Simulation summary

Crystal	Space group	Method	Remark	Result
CsGdBeF<sub>6</sub>	P2<sub>1</sub>/m	r2SCAN meta-GGA	-	theoretical bandgap energy 6.46 eV
Ti<sub>2</sub>VS<sub>4</sub>	C2/m	r2SCAN meta-GGA	-	average Bader charge of Ti 1.68 e; average Bader charge of V 1.37 e; average Bader charge of S -1.18 e
Sr2CuAgAs2	P-6m2, No. 187	r2SCAN meta-GGA	-	dE_g/dP 63.9 meV/GPa; theoretical bandgap volume deformation potential α<sub>V</sub> -3.60 eV; theoretical slope of the minimum direct gap vs. ln(V/V<sub>0</sub>) -3.60 eV; inverse volume compressibility 56.4 GPa
Cs2KNa2ReO6	C2/m	r2SCAN meta-GGA	-	V<sub>zz</sub> at the Cs nucleus 17.4 ×10²¹ V/m²; electric field gradient asymmetry η at the cesium nucleus 0.37; abs(C<sub>Q</sub>) for Cs 1.45 MHz; highest pure quadrupole resonance frequency of cesium 0.306 MHz; V<sub>zz</sub> at the K nucleus -5.43 ×10²¹ V/m²; electric field gradient asymmetry η at the potassium nucleus 0.29
Ca<sub>5</sub>Zn<sub>4</sub>In	P4/mmm	r2SCAN meta-GGA	metallic, and in good metals electrons carry most of the heat	Pugh's ductility index (B/G) 1.49; longitudinal speed of sound 4.29 km/s; shear sound velocity 2.55 km/s; Debye sound velocity v<sub>D</sub> 2.83 km/s; Debye temperature θ<sub>D</sub> 287 K; minimal lattice thermal conductivity (k<sub>min</sub>) 0.61 W/(m K)
LaRh<sub>3</sub>BP	Cmcm	r2SCAN meta-GGA	-	enthalpy of formation -0.89 eV per atom
Ta<sub>2</sub>VB<sub>4</sub>	Immm	r2SCAN meta-GGA	-	color coordinate L* 76; a* value 1; b* (CIELAB color) 0.00; chroma (C*<sub>ab</sub>) 1
Fe<sub>2</sub>Ni<sub>2</sub>Ir	C2/m	r2SCAN meta-GGA	-	reflectance at a wavelength of 450 nm 60 %; reflectance at a wavelength of 550 nm 63 %; reflectance at a wavelength of 633 nm 66 %; reflectance at a wavelength of 650 nm 66 %
EuMn<sub>2</sub>P<sub>2</sub>	P-3m1	r2SCAN meta-GGA	-	reflectance at a wavelength of 450 nm 36 %; reflectance at a wavelength of 550 nm 33 %; reflectance at a wavelength of 633 nm 34 %; reflectance at a wavelength of 650 nm 35 %
Na<sub>3</sub>U<sub>2</sub>TiN<sub>6</sub>	C2/m	r2SCAN meta-GGA	-	44 component of the elastic stiffness tensor in Voigt notation 32.7 GPa; 55 component of the elastic stiffness tensor in Voigt notation 33.0 GPa; 66 component of the elastic stiffness tensor in Voigt notation 62.7 GPa; 15 component of the elastic stiffness tensor in Voigt notation 14.2 GPa; 25 component of the elastic stiffness tensor in Voigt notation -15.9 GPa; 35 component of the elastic stiffness tensor in Voigt notation -0.9 GPa
TiVRu	Cmcm	r2SCAN meta-GGA	-	density of states at the Fermi level 0.41 per eV per atom
ZnCoGeO<sub>4</sub>	P4<sub>1</sub>22	r²SCAN+U	-	energy above hull (E<sub>hull</sub>) 30 meV per atom; calculated density 5.91 g cm⁻³